{"formula": "rhombohedral V₃Cr₄", "sg": "R3m, #160", "case": "Ta_V (site 1 of 3), substituted fraction x = 1/12", "xc": "HSE12s", "remark": "doubtful: it relaxed to a cell whose proportions differ from the given one's by over 8%", "density of states within about 0.4 eV of the Fermi level [states/eV per atom]": 0.519}